Ba2PoF8 (Imm2, #44) / DFT (r2SCAN) / effective mass of electrons 2.80 mₑ
Cs2SrP2O6 (R-3m) / DFT (r2SCAN) / mh* (ab plane) 2.7 mₑ / mh* (∥ c) 1.1 mₑ